Computed values

1. B2 MnPd, -2.4% (001) biaxial strain: TM (remark: not the ground state; doubtful) energy relative to the unstrained cell 3.142 meV/atom
2. IrPt5 (space group C2/m): HSE06 calculated band gap 0.0 eV
3. Be1 S2 Te2 Zn3 (space group Amm2, no. 38): PET-OMat-S+D3(BJ) (machine-learned potential) volume 22 Å³/atom
4. In1 Lu1 Se2 (space group R3m, no. 160), +1% (0001) biaxial strain: HISS volume 28 Å³/atom
5. Ga1 In1 Mn1 Te4 (space group I-4, no. 82): PET-OMat-S (machine-learned potential) (remark: not the ground state) energy of formation -0.3 eV/atom
6. Mg2Cd2Se3S (space group P1): r²SCAN+D4 mean electronic relative permittivity 5.470, long-wavelength refractive index (mean over directions) 2.339
7. GdNbO₄ (gadolinium niobate) (space group I4₁/amd, no. 141): LDA+U largest spin moment on one atom 6.860 μB
8. CV2 (space group P-3m1), +2.4% uniaxial strain along [11-20], other dimensions held: r2SCAN density of states within about 0.2 eV of the Fermi level 0.431 states/eV per atom, mean Fermi velocity 2.314 10⁵ m/s, energy relative to the unstrained cell 8.675 meV/atom, uniaxial stress, positive in tension 10.43 GPa